Ge2TeI2 in R-3m; r2SCAN+rVV10; shear modulus 15 GPa; tensile modulus 37 GPa
Hf3V4O16 in P-1, non-spin-polarized; r2SCAN+U; shear modulus 31.8 GPa; tensile modulus 86.8 GPa
La3YSb4Te4 in Pm; r2SCAN+rVV10; shear modulus 34 GPa; tensile modulus 87 GPa
Bi4Se3S3 in Pmc21; r2SCAN+rVV10; shear modulus 17 GPa; tensile modulus 44 GPa
Tl2PdAs4Se8 in Cm; r2SCAN+rVV10; shear modulus 6 GPa; tensile modulus 18 GPa
GeSiP2 in R3m; r²SCAN; shear modulus 23 GPa; tensile modulus 56 GPa
Si2OS3 in P-4n2; r²SCAN; shear modulus 20 GPa; tensile modulus 43 GPa
CuPt3O4 in Cmmm; r2SCAN+U; shear modulus 45 GPa; tensile modulus 125 GPa
LiSr4B3P6 in Im-3m; r²SCAN; shear modulus 20 GPa; tensile modulus 52 GPa
Au5Zn4Al in P4/mmm; r²SCAN; shear modulus 22 GPa; tensile modulus 63 GPa
TcGa2Sn in Cmce; r2SCAN+rVV10; shear modulus 29 GPa; tensile modulus 78 GPa
Re8CuAl5 in P4/mmm; r²SCAN; shear modulus 143 GPa; tensile modulus 361 GPa
CaGd2BeAl2Si2O12 in I41/acd; r²SCAN; shear modulus 107 GPa; tensile modulus 268 GPa
Cs4Mg3Cl2F8 in Cmce; r²SCAN; shear modulus 12 GPa; tensile modulus 32 GPa
NdPtSe3 in Cmcm; r²SCAN; shear modulus 36 GPa; tensile modulus 95 GPa
Rb12Th6Se19 in P1; r2SCAN+rVV10; shear modulus 15 GPa; tensile modulus 38 GPa
In2GeCl6 in Fm-3m; r2SCAN+rVV10; shear modulus 12 GPa; tensile modulus 30 GPa
Mg3VO4 in R-3m; r2SCAN+U; shear modulus 128 GPa; tensile modulus 307 GPa
Mg4PdAu3 in Im-3m; r²SCAN; shear modulus 37 GPa; tensile modulus 97 GPa
Cu2GaAlO4 in R-3m; r²SCAN; shear modulus 76 GPa; tensile modulus 200 GPa
ZnAlSbTe in Pca21; r²SCAN; shear modulus 28 GPa; tensile modulus 71 GPa
Ga4SiO8 in C2/m; r²SCAN; shear modulus 89 GPa; tensile modulus 231 GPa
NaSrHgBi in P42/mmc; r2SCAN+rVV10; shear modulus 22 GPa; tensile modulus 53 GPa
Zr2B2N in R-3m; r²SCAN; shear modulus 199 GPa; tensile modulus 472 GPa